DFT results

formula; space group; experiment; theory; remark; result
1L-WSe2/Bi(01-12) interface; -; -; r²SCAN+rVV10; -; "unrelaxed work of separation 0.337 J/m²; spacing 3.44 Å; work function of the contact 4.08 eV; change of vacuum level on adding the sheet 0.112 eV"
Fd-3m Si(110) on F-43m AlP(110); -; the interface of AlP with Si: valence band offset = 1.35 eV (Si's edge is the higher); r²SCAN+rVV10 with HSE06 band edges; -; "valence offset (film less substrate) 1.13 eV; conduction offset (film less substrate) -0.0187 eV"
Zn0.75Cd0.25S0.8125Te0.1875/Zn0.625Cd0.375S0.4375Se0.5625 on GaAs(001); -; -; HSE06+SOC; -; "electron barrier from the first layer into the second -0.195 eV; hole barrier from the first layer into the second 0.234 eV; calculated first layer's gap 2.12 eV; calculated second layer's gap 2.16 eV"
orthorhombic Cu2SnTe3(010) grown on monoclinic Pt6Si5(001); -; -; r²SCAN+rVV10; -; "work of separation 1.38 J/m²; shortest distance across 2.42 Å; contact potential -0.700 eV"
cubic Al(100) on tetragonal CdSiAs2(110); -; -; r²SCAN+rVV10 with HSE06 band edges; this method failed a lab check: a barrier's change between two metals on one substrate; "electron barrier 0.621 eV; hole barrier 0.833 eV"
P4/mmm TaRu(101) on Pm-3m SrMnO3(110); -; -; r²SCAN+rVV10; this method failed a lab check: work of separation; work of separation 3.82 J/m²
ordered Mn3Ge0.5Si0.5; #123; -; r²SCAN; -; net magnetic moment 0.28 μB per atom
orthorhombic SrCaSi(100) grown on orthorhombic SrN6(113); -; -; r²SCAN+rVV10; -; "work of separation 0.417 J/m²; shortest distance across 2.46 Å; interface dipole 0.355 eV"
monoclinic ZnWO4(110) on rhombohedral B(11-20); -; -; r²SCAN+rVV10 with HSE06 band edges; -; "valence offset (film less substrate) -3.97 eV; conduction offset (film less substrate) -1.68 eV"
hexagonal InGaO3(11-20) grown on cubic SrTiO3(110); -; -; r²SCAN+rVV10; -; "work of separation 1.50 J/m²; shortest distance across 1.90 Å; interface dipole -0.639 eV"
Fm-3m Pt(110) on F-43m InSb(110); -; -; r²SCAN+rVV10 with HSE06 band edges; this method failed a lab check: a barrier's change between two metals on one substrate; hole barrier 0.240 eV
cubic Pt(111) grown on trigonal Ni2In3(0001), coincidence cell 2; -; -; r²SCAN+rVV10; -; "work of separation 3.32 J/m²; shortest distance across 2.55 Å; contact potential 1.33 eV"
Au/ZnSe(110); -; Au on ZnSe: Schottky barrier for electrons = 1.36 eV (300 K, n-type), Schottky barrier for holes = 1.34 eV (interface Fermi level relative to valence band maximum); r²SCAN with HSE06 band edges; "this method failed a lab check: a barrier's change between two contacts on one III–V crystal; this method failed a lab check: a barrier's change between two nitrides or other such compounds on Si or Ge"; "electron barrier 1.13 eV; hole barrier 1.17 eV"
In0.1875Al0.125Ga0.6875As/In0.75Al0.1875Ga0.0625As heterojunction, coherently strained to (001)-oriented In0.25Al0.75As; -; -; HSE06+SOC; -; "electron barrier from the first layer into the second -0.215 eV; hole barrier from the first layer into the second -0.0907 eV; calculated first layer's gap 1.09 eV; calculated second layer's gap 0.785 eV"
Fm-3m Pt(111) on P3221 SiO2(10-10), fit 3; -; Pt on SiO2 (amorphous): Schottky barrier for electrons = 4.3 eV (film, 300 K, photoelectric threshold, metal into oxide, internal photoemission); r²SCAN+rVV10 with HSE06 band edges; this method failed a lab check: a barrier's change between two metals on one substrate; "electron barrier 4.60 eV; hole barrier 3.26 eV"
orthorhombic LaRhO3(001) on orthorhombic BaMgF4(010); -; -; r²SCAN+rVV10 with HSE06 band edges; -; "valence offset (film less substrate) 4.62 eV; conduction offset (film less substrate) -2.70 eV"
1L-WSSe (Se side down)/Mg(10-10) interface; -; -; r²SCAN+rVV10; -; "unrelaxed work of separation 0.446 J/m²; spacing 2.77 Å; work function of the contact 3.71 eV; change of vacuum level on adding the sheet 0.923 eV"
1L-SnSe/Zn(0001) interface; -; -; r²SCAN+rVV10 with HSE06 band edges; this method failed a lab check: a barrier's change between two contacts, against spectra; "electron barrier 0.696 eV; hole barrier 0.849 eV"
GdIr2Si2; P4/nmm; -; r²SCAN; -; bulk modulus 191 GPa
cubic TmAu(110) grown on orthorhombic Cu2GeTe3(010); -; -; r²SCAN+rVV10; -; "work of separation 1.49 J/m²; shortest distance across 2.63 Å; contact potential -1.01 eV"
Cu/GaAs(110); -; Cu on GaAs: Schottky barrier for electrons = 0.82 eV (300 K, n-type), Schottky barrier for holes = 0.45 eV (single crystal, (100) face, p-type, I-V); r²SCAN with HSE06 band edges; "this method failed a lab check: a barrier's change between two contacts on one III–V crystal; this method failed a lab check: a barrier's change between two nitrides or other such compounds on Si or Ge"; "electron barrier 0.592 eV; hole barrier 0.634 eV"
Fm-3m Cu(110) on Pnnm PtO2(010); -; -; r²SCAN+rVV10; this method failed a lab check: work of separation; work of separation 3.23 J/m²
orthorhombic Ba2ZnAs2(010) on tetragonal SnO2(100), coincidence cell 2; -; -; r²SCAN+rVV10 with HSE06 band edges; -; "valence offset (film less substrate) 3.24 eV; conduction offset (film less substrate) 1.51 eV"
GaSb/In0.625Ga0.375As0.625Sb0.375 heterojunction, coherently strained to (001)-oriented GaAs0.375Sb0.625; -; -; HSE06+SOC; -; "electron barrier from the first layer into the second -0.755 eV; hole barrier from the first layer into the second 0.345 eV; calculated first layer's gap 0.696 eV; calculated second layer's gap 0.286 eV"